Computed values

When a two-dimensional crystal of ordered CrI₀.₅Br₂.₅ (biaxial in-plane strain ε = +2%) is calculated with HSEsol, the calculated Eg is 2.80 eV.